ScCo<sub>3</sub>C(100) surface (Pm-3m) was studied in r2SCAN, where its specific surface energy equals 2.23 J m⁻². Within r2SCAN, Sr<sub>2</sub>Pd<sub>3</sub>As<sub>3</sub>(017) surface (Immm) is found to have a specific surface energy of 0.83 J m⁻². Zr<sub>5</sub>Sn<sub>3</sub>P(11-21) surface (P6<sub>3</sub>/mcm) was studied in r2SCAN, where its specific surface energy equals 1.73 J m⁻². Within r2SCAN, BaPbP(110) surface (P4/nmm) is found to have a specific surface energy of 0.34 J m⁻². La<sub>6</sub>Ir<sub>3</sub>Pd(10-3) surface (P2<sub>1</sub>/m) was studied in r2SCAN (remark: perhaps lowered by a distortion), where its specific surface energy equals 0.68 J m⁻². Within r2SCAN+rVV10, the (031) surface of Au2SnTeS2 (Imm2) (remark: may be polar) is found to have a specific surface energy of 0.30 J m⁻². Within r2SCAN, the (0001) surface of Sb2Se3 (P-31m) is found to have a specific surface energy of 0.01 J m⁻². MgTi<sub>5</sub>Ga<sub>3</sub>(11-22) surface (P6<sub>3</sub>/mcm) was studied in r2SCAN, where its specific surface energy equals 1.72 J m⁻². Within r2SCAN, BaPd<sub>2</sub>SnSb(101) surface (P2<sub>1</sub>/m) is found to have a specific surface energy of 0.80 J m⁻². Within r2SCAN, the (110) surface of ZnBe3Te4 (I-42m) is found to have a specific surface energy of 0.40 J m⁻². Cu<sub>2</sub>MoBr<sub>6</sub>(10-14) surface (R-3) was studied in r2SCAN+rVV10 (remark: perhaps lowered by a distortion), where its specific surface energy equals 0.17 J m⁻². OsGe<sub>2</sub>(110) surface (C2/m) was studied in r2SCAN, where its specific surface energy equals 1.41 J m⁻². The (211) surface of Na15Ge4 (I-43d) was studied in r2SCAN, where its specific surface energy equals 0.39 J m⁻². The (11-20) surface of Zr5GaSn3 (P63/mcm) was studied in r2SCAN, where its specific surface energy equals 1.67 J m⁻². The (401) surface of BaPdSi (P213) was studied in r2SCAN, where its specific surface energy equals 0.98 J m⁻². Within r2SCAN+rVV10, the (311) surface of In32P31F (P-43m) (remark: may be polar) is found to have a specific surface energy of 1.00 J m⁻².